crystal  case  method  remark  result
MoSe2/HfS2 van der Waals heterostructure  -  HSE06 with r2SCAN's spin-orbit shift  -  computed band gap Eg of the bottom layer 2.007 eV; computed band gap Eg of the top layer 1.795 eV
4H-SiC channel with an a-Si0.7Zn0.3O1.7 dielectric  -  dielectric-dependent PBE0  a learned potential made the glass  computed Eg,ins 7.600 eV
a-HfO2–crystalline Zr3HfN4 interface  -  r2SCAN with HSE06 band edges  a learned potential made the glass; doubtful  p-type Schottky barrier height 4.506 eV
hydrogen interstitial at the TiN(111)/Si(111) interface  at a coverage of 0.65 × 10¹⁴ atoms cm⁻²  r2SCAN  another sort of site lies lower; an idealized interface; this method failed its lab check  change in n-type Schottky barrier height (doped − undoped) 0.00 eV